{"formula": "amorphous In-Ga-Zn-O (In:Ga:Zn = 1:3:6)", "case": "O atom (bonded to 1 Ga and 2 Zn; 3.02 Å from the defect) at an O vacancy holding one H (charge -1; as H on metal; the missing O was bonded to 1 Ga and 3 Zn; nearest metals Zn at 1.5 Å, Ga at 1.7 Å, Zn at 2.0 Å, Zn at 2.3 Å and Ga at 3.4 Å)", "xc": "DFT-r2SCAN", "remark": "such values missed their lab check; a learned potential made the glass; metals trap two of the electrons, and in HSE06 such forms are almost never as stable as charge +1", "¹⁷O quadrupole coupling constant (C_Q) [MHz]": 4.54, "electric-field-gradient (EFG) asymmetry η": 0.48}
{"formula": "amorphous In2O3", "case": "O atom (bonded to 4 In; 3.06 Å from the defect) at an O vacancy holding one H (charge +1; as H on metal; the missing O was bonded to 4 In; nearest metals In at 2.0 Å, In at 2.1 Å, In at 2.2 Å, In at 2.9 Å and In at 3.5 Å)", "xc": "DFT-r2SCAN", "remark": "such values missed their lab check; a learned potential made the glass", "¹⁷O quadrupole coupling constant (C_Q) [MHz]": 1.81, "electric-field-gradient (EFG) asymmetry η": 0.48}
{"formula": "amorphous indium gallium oxide with an atomic In:Ga ratio of 2:1", "case": "O atom (bonded to 1 In and 2 Ga; 2.70 Å from the defect) at interstitial H (charge -1; as H on metal; nearest metals Ga at 1.5 Å, In at 2.5 Å, Ga at 2.6 Å, Ga at 3.1 Å and In at 3.4 Å)", "xc": "DFT-r2SCAN", "remark": "such values missed their lab check; a learned potential made the glass; usually not the lowest form at this charge; includes a lasting rearrangement of the glass", "¹⁷O quadrupole coupling constant (C_Q) [MHz]": 6.24, "electric-field-gradient (EFG) asymmetry η": 0.12}
{"formula": "amorphous In-Ga-Zn-O (In:Ga:Zn = 1:1:4)", "case": "O atom (bonded to 1 In, 1 Ga and 2 Zn; 3.27 Å from the defect) at an O vacancy with one H 3.4 Å away (charge -1; as H on metal; the missing O was bonded to 1 Ga and 2 Zn; the metals nearest to the vacant site are Zn at 1.6 Å, Zn at 1.7 Å, Zn at 2.1 Å, Zn at 2.2 Å and Zn at 3.3 Å)", "xc": "HSE06 on r2SCAN geometries", "remark": "such values missed their lab check; a learned potential made the glass; it may ionize in a larger cell; metals trap two of the electrons, and in HSE06 such forms are almost never as stable as charge +1; includes a lasting rearrangement of the glass; the sign means little, as η is near 1", "¹⁷O quadrupole coupling constant (C_Q) [MHz]": -3.42}